Calculated properties

GeSnS2Se2, sheet / GLLB-SC / harmonic mean of the directional hole effective masses 0.470 m₀
orthorhombic ordered Sn₀.₂₅Ge₀.₂₅Si₀.₅O₂ (Imm2), uniaxial [010] strain of +0.5% / rSCAN / harmonic mean of the directional hole effective masses 1.386 m₀
Li4SrSe2I2 (P4/mmm), +1% uniaxial strain along [110] / DFT (PBEsol) / harmonic mean of the directional hole effective masses 0.664 m₀ / ΔE vs. the undeformed cell 0.350 meV atom⁻¹ / tension-positive uniaxial stress 0.419 GPa
Cs2TiGe3O9 (P63/m), +0.75% biaxial strain in the (0001) plane / DFT (PBE) / harmonic mean of the directional hole effective masses 3.461 m₀ / ΔE vs. the undeformed cell 0.425 meV atom⁻¹ / average in-plane normal stress (+ tensile, − compressive) 0.797 GPa
trigonal Cd₃Mg₃S₅Se (P3m1) / DFT (PBE) / harmonic mean of the directional hole effective masses 0.509 m₀
HfSn2SiO8 (Cmm2) / r2SCAN+rVV10 / harmonic mean of the directional hole effective masses 1.656 m₀
hexagonal KAs₄O₆I (P6/mmm) / SCAN / harmonic mean of the directional hole effective masses 1.097 m₀
monoclinic ordered In₀.₂₅Ga₀.₇₅N (Pc) / GLLB-SC / harmonic mean of the directional hole effective masses 0.434 m₀
tetragonal ordered CuAl₀.₅Ga₀.₅S₂ (I4̄), under biaxial strain of -2% in the (001) plane / DFT-LDA / harmonic mean of the directional hole effective masses 0.461 m₀
tetragonal AlVO₄ (I4₁/a) / r2SCAN meta-GGA / harmonic mean of the directional hole effective masses 1.540 m₀
ZrBr₂, free-standing 2D crystal / WC / harmonic mean of the directional hole effective masses 0.934 m₀
monoclinic Pb₂Se₂VO₈Cl (P2₁), external pressure of 6 GPa / DFT-LDA (remark: doubtful) / harmonic mean of the directional hole effective masses 2.601 m₀
orthorhombic ordered Hf₀.₇₅Zr₀.₂₅O₂ (Amm2), under biaxial strain of -0.75% in the (001) plane / DFT (PBE) (remark: doubtful) / harmonic mean of the directional hole effective masses 1.242 m₀
orthorhombic GeF₂ (P2₁2₁2₁), uniaxial [001] strain of +3% / rev-vdW-DF2 / harmonic mean of the directional hole effective masses 2.442 m₀ / ΔE vs. the undeformed cell 0.643 meV atom⁻¹ / tension-positive uniaxial stress 0.816 GPa
defect chalcopyrite CdGa₂Te₄ / DFT-LDA / harmonic mean of the directional hole effective masses 0.191 m₀
rhombohedral ordered Ti₀.₅Zr₀.₅O₂ (R3̄m), external pressure of 5 GPa / DFT (PBEsol) / harmonic mean of the directional hole effective masses 0.716 m₀
trigonal ordered Cd₀.₂₅Zn₀.₇₅S₀.₇₅Se₀.₂₅ (P3m1) / DFT (PBEsol) / harmonic mean of the directional hole effective masses 0.327 m₀ / Hill-averaged shear modulus G_H 26.71 GPa / VRH Young's modulus 71.00 GPa / C11 104.6 GPa / C12 53.21 GPa
YSc2N3 (C2/c) / r2SCAN meta-GGA / harmonic mean of the directional hole effective masses 0.362 m₀
trigonal ordered Cd₀.₅Zn₀.₅S₀.₅Se₀.₅ (P3m1), under biaxial strain of -3% in the (0001) plane / DFT (PBEsol) (remark: doubtful: the gap is so narrow that the bands may be inverted) / harmonic mean of the directional hole effective masses 0.184 m₀
monoclinic K₂As₄S₇ (C2/c) / MS2 / harmonic mean of the directional hole effective masses 1.665 m₀
trigonal YAl₃N₄ (P3m1), in the unit cell of ScAl₃N₄ / r2SCAN meta-GGA / harmonic mean of the directional hole effective masses 0.760 m₀
rhombohedral SrCaNCl (R3m) / PBE+D3 (remark: doubtful) / harmonic mean of the directional hole effective masses 2.626 m₀
rhombohedral ordered Cd₀.₂Zn₀.₈Se (R3m), under biaxial strain of -1% in the (0001) plane / DFT (PBEsol) / harmonic mean of the directional hole effective masses 0.282 m₀ / ΔE vs. the undeformed cell 1.937 meV atom⁻¹ / average in-plane normal stress (+ tensile, − compressive) -1.181 GPa
defect chalcopyrite ZnGa₂Se₄ / DFT (PBE) / harmonic mean of the directional hole effective masses 0.275 m₀